DFT results

* tetragonal Mn2FeNiN (P4/mmm, No. 123): r2SCAN meta-GGA N quadrupolar coupling constant CQ (absolute value) 0.096 MHz, maximum nitrogen nuclear quadrupole resonance (NQR) frequency 0.072 MHz
* trigonal NaAgMoBr6 (P-31c, No. 163): r2SCAN+U+rVV10 Br quadrupolar coupling constant CQ (absolute value) 209 MHz, maximum bromine nuclear quadrupole resonance (NQR) frequency 106 MHz